Computed values

Formula  Space group  Theory  V/N [A^3/atom]
ZrTaRu2  P4/mmm  SCAN+rVV10  16.3